At the HSE level, S on N's site next to a vacancy of B in BN [F-43m] (charge -1, spin 1/2, about C3v symmetry, nucleus: S with 3 B at 1.84 Å, part of the defect and with the most spin) (remark: the isotropic part lacks core polarization) shows a principal ³³S hyperfine value (smallest in size) of 396 MHz, a principal ³³S hyperfine value (middle in size) of 396 MHz and a principal ³³S hyperfine value (largest in size) of 501 MHz.
At the HSE level, Si-site Zr next to O-site S in α-quartz O$_{2}$Si (charge -1, spin 1/2, about C1 symmetry, nucleus: S with 1 Si at 2.02 Å and 1 Zr at 2.47 Å, part of the defect, 2.47 Å from the atom with the most spin) (remark: the isotropic part lacks core polarization) shows a principal ³³S hyperfine value (smallest in size) of 6.05 MHz, a principal ³³S hyperfine value (middle in size) of -8.09 MHz and a principal ³³S hyperfine value (largest in size) of -8.50 MHz.
At the HSE level, O-site S next to Zn-site Li in zincite (OZn) (charge 0, spin 1/2, about Cs symmetry, nucleus: S with 3 Zn at 2.28 to 2.30 Å and 1 Li at 2.43 Å, part of the defect and with the most spin) (remark: this charge is never the stable one; the isotropic part lacks core polarization) shows a principal ³³S hyperfine value (smallest in size) of -44.7 MHz, a principal ³³S hyperfine value (middle in size) of -44.8 MHz and a principal ³³S hyperfine value (largest in size) of 142 MHz.
According to HSE, O-site S in m-O$_{2}$Zr (charge +3, spin 1/2, on the O site with 3 Zr at a mean 2.09 Å, about C1 symmetry, nucleus: S with 1 O at 1.64 Å and 4 Zr at 2.52 to 3.09 Å, part of the defect and with the most spin) (remark: this charge is never the stable one; the isotropic part lacks core polarization) has a principal ³³S hyperfine value (smallest in size) of 34.5 MHz, a principal ³³S hyperfine value (middle in size) of 39.1 MHz and a principal ³³S hyperfine value (largest in size) of 218 MHz.